First-principles data

MACE-MPA-0 (machine-learned potential) gives tetragonal Ta$_5$WMo$_4$ in P4/mmm, tetragonal a shear modulus (Hill average) of 80.48 GPa, a Young's modulus (Hill average) of 220.1 GPa, an elastic constant C11 of 469.1 GPa, an elastic constant C12 of 180.0 GPa, an elastic constant C13 of 180.9 GPa and an elastic constant C33 of 469.2 GPa.
r2SCAN predicts that monoclinic AlB$_3$P$_3$As in Cm, monoclinic has a volume of 14.3 Å³ per atom.
r2SCAN gives tetragonal Pd$_8$TeS in P-4, tetragonal (sheared by +4.5% between the [110] and [001] axes) a calculated band gap of 0.00 eV.
r2SCAN predicts that TcPdO4 in P21/c (+3% biaxial strain in the (001) plane) (remark: doubtful: two programs disagree under PBEsol) has an energy relative to the unstrained cell of 13.58 meV/atom.